DFT (r2SCAN) run on Ca3Hf5C5O3 (001) surface (space group No. 123) finished: surface energy γ = 0.63 J m-2
DFT (r2SCAN) run on MnCo2B (110) surface (space group No. 62) finished: surface energy γ = 2.53 J m-2
DFT (r2SCAN) run on Ni3Ga3Sn (0001) surface (space group No. 164), non-spin-polarized finished: surface energy γ = 0.21 J m-2
DFT (r2SCAN) run on Sc2Fe3Co (10-12) surface (space group No. 194) finished: surface energy γ = 2.15 J m-2
DFT (r2SCAN) run on LiTl11Pa4F32 (space group Cm), (11-1) surface finished: surface energy γ = 0.17 J m-2
DFT (r2SCAN) run on Rh4Pd2Pt (space group R3m), (0001) surface finished: surface energy γ = 1.45 J m-2
r2SCAN+rVV10 run on Nb3S4 (10-10) surface (space group No. 176) finished: surface energy γ = 0.97 J m-2
DFT (r2SCAN) run on Zn24Cr7UN32 (100) surface (space group No. 8), non-spin-polarized finished: surface energy γ = 1.29 J m-2
DFT (r2SCAN) run on VW (021) surface (space group No. 65) finished: surface energy γ = 3.43 J m-2
DFT (r2SCAN) run on CuAl (space group Pnma), (100) surface finished: surface energy γ = 1.29 J m-2
DFT (r2SCAN) run on Zr4PbO2 (0001) surface (space group No. 194) finished: surface energy γ = 1.09 J m-2
DFT (r2SCAN) run on Ca3Ag2Al7 (02-21) surface (space group No. 166) finished: surface energy γ = 0.98 J m-2
DFT (r2SCAN) run on Ca6HgSn2Te9 (0001) surface (space group No. 162) (remark: may be polar) finished: surface energy γ = 0.72 J m-2
DFT (r2SCAN) run on WMoOsB (112) surface (space group No. 36) finished: surface energy γ = 3.08 J m-2
DFT (r2SCAN) run on SrAl2O4 (100) surface (space group No. 62) finished: surface energy γ = 1.03 J m-2
r2SCAN+rVV10 run on Pt3InSn5 (031) surface (space group No. 44) finished: surface energy γ = 0.82 J m-2
DFT (PBEsol) run on SrIrSi4 (001) surface (space group No. 51) finished: surface energy γ = 0.82 J m-2
r2SCAN+rVV10 run on CsGa3Th3Te3 (001) surface (space group No. 12) finished: surface energy γ = 0.30 J m-2
r2SCAN+rVV10 run on Zn2SnSiN4 (100) surface (space group No. 33) finished: surface energy γ = 1.96 J m-2
DFT (r2SCAN) run on LaPdSb (11-24) surface (space group No. 186) finished: surface energy γ = 0.92 J m-2
r2SCAN+rVV10 run on KAuIn2S4 (space group P-3m1), (01-12) surface finished: surface energy γ = 0.39 J m-2
DFT (r2SCAN) run on Au3Al8 (150) surface (space group No. 65) finished: surface energy γ = 1.02 J m-2
DFT (r2SCAN) run on ZnBeSe2 (110) surface (space group No. 26) finished: surface energy γ = 0.40 J m-2
DFT (r2SCAN) run on Ca24PtSn3O32 (210) surface (space group No. 221) finished: surface energy γ = 1.28 J m-2